{"formula": "Ca2FeN2", "sg": "Ibam", "xc": "r2SCAN", "density [g/cm³]": 3.88, "cohesive energy [eV/atom]": 4.30}
{"formula": "Th2Ta3O11", "sg": "P-62m", "case": "no spin", "xc": "r2SCAN", "volume [Å³ per atom]": 14.4}